* Mg2NbBO6 [No. 62]: HSE06 calculated VBM–CBM gap 5.33 eV
* C13H15BrO3 [No. 4]: r2SCAN+rVV10 calculated VBM–CBM gap 3.52 eV
* C6H14N4O6 [No. 14]: HSE06 calculated VBM–CBM gap 4.71 eV
* Ti8CoNi3 [No. 123]: r²SCAN calculated VBM–CBM gap 0.00 eV